Computed values

## hydroxylated monoclinic ZrO2(-111) surface (4.5 bridging OH/nm²), surface Zr atom (bonded to 6 O; 1.8 Å below the adsorbate-free surface's top heavy atom) beside reacted Hf(NEt2)4 (turned into C16H41HfN4 (with H from the slab, on O)), coverage 0.56 × 10¹⁴ cm⁻²
r²SCAN ΔSCF on r²SCAN+rVV10 geometries results
remark: its lab check passed, but had no case like this; other products may be lower; less sure for a transition metal in a compound
Zr 3d5/2 binding energy shift relative to the substrate peak: 0.06 eV
initial-state contribution to the substrate-referenced zirconium 3d5/2 binding-energy shift: 0.03 eV
final-state (screening) contribution to the Zr 3d5/2 binding energy shift from the substrate line: 0.03 eV